We ran DFT-r2SCAN on hexagonal Nd3CuSnS7(10-10) [P63] and found that its adsorption energy of whole H2 in r2SCAN is -0.19 eV. When alpha-lanthanum metaborate(10-1) is calculated with DFT-r2SCAN, the adsorption energy of whole H2 in r2SCAN is -0.10 eV. When the (110) surface of La2Cu2O5 [Pbam] is calculated with DFT-r2SCAN, the adsorption energy of whole H2 in r2SCAN is -0.13 eV. When hexagonal TbMgGa(10-10) [P-62m] is calculated with DFT-r2SCAN, the adsorption energy of whole H2 in r2SCAN is -0.30 eV. We ran DFT-r2SCAN on a (110) slab of tetragonal Cu2MgSnS4 (copper magnesium tin sulfide) [I-42m] and found that its adsorption energy of whole H2 in r2SCAN is -0.16 eV. We ran DFT-r2SCAN on cubic Y3MgO(100) [Pm-3m] and found that its adsorption energy of whole H2 in r2SCAN is -0.31 eV. When the (103) surface of YNi2Si2 [I4/mmm] is calculated with DFT-r2SCAN, the adsorption energy of whole H2 in r2SCAN is -0.36 eV. When the (010) surface of MgCd2Se3 [Imm2] is calculated with DFT-r2SCAN, the adsorption energy of whole H2 in r2SCAN is -0.06 eV. When the (21-34) surface of In3CrO6 [R-3] is calculated with DFT-r2SCAN, the adsorption energy of whole H2 in r2SCAN is -0.17 eV. When tetragonal MnFePd6(112) [P4/mmm] is calculated with DFT-r2SCAN, the adsorption energy of whole H2 in r2SCAN is -0.30 eV. We ran DFT-r2SCAN on monoclinic Sc5TiN6(131) [C2/m] and found that its adsorption energy of whole H2 in r2SCAN is -0.09 eV. We ran DFT-r2SCAN on monoclinic Ti3MoB4(012) [Pm] and found that its adsorption energy of whole H2 in r2SCAN is -0.62 eV. When hexagonal ScHf5(10-10) [P-62m] is calculated with DFT-r2SCAN, the adsorption energy of whole H2 in r2SCAN is -0.30 eV. When the (011) surface of RhGe [Pnma] is calculated with DFT-r2SCAN, the adsorption energy of whole H2 in r2SCAN is -0.14 eV. When orthorhombic Ca2AuGa5(010) [Amm2] is calculated with DFT-r2SCAN, the adsorption energy of whole H2 in r2SCAN is -0.06 eV. We ran DFT-r2SCAN on orthorhombic NaSr2Ga7(011) [C222] and found that its adsorption energy of whole H2 in r2SCAN is -0.09 eV. We ran DFT-r2SCAN on the (11-20) surface of ferroelectric LiTaO3 [R3c] and found that its adsorption energy of whole H2 in r2SCAN is -0.17 eV. When orthorhombic scandium tungstate(100) is calculated with DFT-r2SCAN, the adsorption energy of whole H2 in r2SCAN is -0.15 eV. We ran DFT-r2SCAN on the (01-15) surface of Fe2Co2Al [R-3m] and found that its adsorption energy of whole H2 in r2SCAN is -0.21 eV. We ran DFT-r2SCAN on orthorhombic CuGeAsS(010) [Pmn21] and found that its adsorption energy of whole H2 in r2SCAN is -0.08 eV. When orthorhombic Bi3GeSe6(021) [Cmc21] is calculated with DFT-r2SCAN, the adsorption energy of whole H2 in r2SCAN is -0.06 eV. When a (101) slab of orthorhombic Th2S3 (thorium sesquisulfide) [Pnma] is calculated with DFT-r2SCAN, the adsorption energy of whole H2 in r2SCAN is -0.21 eV. We ran DFT-r2SCAN on rhombohedral Mg3RuO6(10-11) [R-3] and found that its adsorption energy of whole H2 in r2SCAN is -0.13 eV. We ran DFT-r2SCAN on monoclinic Zr5Ti7O24(010) [Pc] and found that its adsorption energy of whole H2 in r2SCAN is -0.20 eV. When ferroelectric LN(11-20) [R3c] is calculated with DFT-r2SCAN, the adsorption energy of whole H2 in r2SCAN is -0.14 eV. We ran DFT-r2SCAN on cubic Ti6PtAu(100) [Pm-3] and found that its adsorption energy of whole H2 in r2SCAN is -0.43 eV. When tetragonal CaZnBi2(105) [I4/mmm] is calculated with DFT-r2SCAN, the adsorption energy of whole H2 in r2SCAN is -0.12 eV. We ran DFT-r2SCAN on rhombohedral CdInAsS(11-20) [R3m] and found that its adsorption energy of whole H2 in r2SCAN is -0.05 eV. We ran DFT-r2SCAN on monoclinic Zn3Se2S(010) [Cc] and found that its adsorption energy of whole H2 in r2SCAN is -0.06 eV. When tetragonal CaAu12(101) [I4/mmm] is calculated with DFT-r2SCAN, the adsorption energy of whole H2 in r2SCAN is -0.12 eV. When the (0001) surface of Ti3RhC2 [P63/mmc] is calculated with DFT-r2SCAN, the adsorption energy of whole H2 in r2SCAN is -0.17 eV. When a (010) slab of monoclinic HoTaO4 (holmium tantalate) [C2/c] is calculated with DFT-r2SCAN, the adsorption energy of whole H2 in r2SCAN is -0.12 eV.